Calculated properties

formula	case	theory	remark	Hill bulk modulus [GPa]	Hill shear modulus [GPa]
polar o-ZrO2 co-doped on the cation sublattice with Y (6.25%) and Ta (6.25%)	stress-free, one quasi-random Zr28Y2Ta2O64 cell	r²SCAN	not checked against measurements	200	104
polar orthorhombic (Pca21) HfO2 with Y on 6.25% of the cation sites, Ti on 3.12% of the cation sites and compensating vacancies on 1.56% of the O sites	stress-free, one quasi-random Hf29Y2TiO63 cell	HSE06	not checked against measurements	198	104